Ti-terminated B1 TiN(111) in contact with fcc rhodium (111), listed from the bottom up, matched at 7:9 surface cells, strained by up to 0.9%, each crystal's close-packed rows turned from the last one's by 19° by r2SCAN meta-GGA (remark: an idealized interface) => area-normalized net Bader charge of the bottom TiN slab 7.9 e/nm², Bader charge transfer per unit area, top Rh (positive when this Rh donates electrons) -7.9 e/nm²
Ti-terminated B1 TiN(111) in contact with fcc copper (111), listed from the bottom up, matched at 9:13 surface cells, strained by up to 0.8%, each crystal's close-packed rows turned from the last one's by 14° by r2SCAN meta-GGA (remark: an idealized interface) => area-normalized net Bader charge of the bottom TiN slab 6.2 e/nm², Bader charge transfer per unit area, top Cu (positive when this Cu donates electrons) -6.2 e/nm²